Within PBEsol, InGa4AlSb6 (P3m1) (remark: without LO-TO splitting) is found to have a highest optical phonon frequency at Γ of 317 cm^-1.

AlYO3 (R-3) was studied in r²SCAN, where its E_f equals -3.51 eV atom⁻¹. Experimentally, AlYO3 (perovskite, Pnma) has a formation enthalpy of -1813.4 kJ/mol (298 K).

CdZnPbO4 (Imma) was studied in r²SCAN, where its density equals 7.907 g cm⁻³, its mean nearest-neighbor separation equals 2.071 Å, its lattice constant a equals 6.284 Å, its cell length b equals 6.617 Å, its c equals 9.071 Å and its average nearest-neighbor distance at the 6-coordinate Pb site equals 2.208 Å.

rutile (TiO2) was studied in PET-OMAD-S (machine-learned potential), where its energy difference ΔE relative to the anatase polymorph equals 17.47 meV/atom.

Within LDA, ordered RuGe0.5Si0.5 (Fm-3m) is found to have an average volume per atom of 12.7 Å³/atom.

LuC3O6H3 (R3m) was studied in PBEsol, where its average volume per atom equals 9.0 Å³/atom.

ordered Cd0.8Hg0.2Te (R3m) (applied [11-20]–[0001] shear of +1.5%) was studied in Stillinger-Weber (force field), where its lowest zone-centre optic mode frequency (negative when imaginary) equals 26.74 cm^-1.

Within HSE06, Pb2CoZnO2Se2 (P3m1) (remark: not the ground state) is found to have an average volume per atom of 20.9 Å³/atom.